Computed values

Task: estimate the r²SCAN result for LiCdSb in F-43m.
Answer: calculated Eg^dir 0.41 eV

Q: What does HSE06 give for Sr4Cu3In2P5 in P-6m2?
A: The calculated Eg^dir is 0.92 eV and the theoretical density is 4.81 g/cm3.

Q: What does HSE06 give for KBi2NbO6 in P-3?
A: The calculated Eg^dir is 3.80 eV and the theoretical density is 5.18 g/cm3.

Task: estimate the HSE06 result for Ca3Sc2Ti3O12 in No. 1.
Answer: calculated Eg^dir 4.31 eV

Q: What does HSE06 give for BiBr2Cl in No. 12?
A: The calculated Eg^dir is 3.71 eV.

Q: What does HSE06 give for TiNbO4(OH) in No. 62?
A: The calculated Eg^dir is 4.81 eV.

Q: What does HSE06 give for Zr2TiBr6 in Cm?
A: The calculated Eg^dir is 1.53 eV.

Task: estimate the HSE06 result for Ca3AsN in No. 221.
Answer: calculated Eg^dir 1.50 eV

Q: What does HSE06 give for Al4Sb2O9 in No. 147?
A: The calculated Eg^dir is 4.98 eV and the calculated band gap with SOC is 4.29 eV.

Task: estimate the HSE06+D3 result for CaMgAsI in No. 156.
Answer: calculated Eg^dir 3.03 eV and theoretical density 3.90 g/cm3

Q: What does r²SCAN give for Ba2NH in No. 166?
A: The calculated Eg^dir is 1.61 eV.

Task: estimate the r2SCAN+rVV10 result for LiPa3S8 in No. 38.
Answer: calculated Eg^dir 1.35 eV